First-principles data

FeCr<sub>2</sub>Te<sub>4</sub> (space group C2/m, monoclinic) by r²SCAN → electrons per atom (filled shells, Fe 3d) 6.6, band centre from the Fermi level (filled shells, Fe 3d) -3.40 eV, electrons per atom (filled shells, Cr 3d) 4.9, band centre from the Fermi level (filled shells, Cr 3d) -2.50 eV, electrons per atom (filled shells, Te 5s) 1.8, band centre from the Fermi level (filled shells, Te 5s) -11.68 eV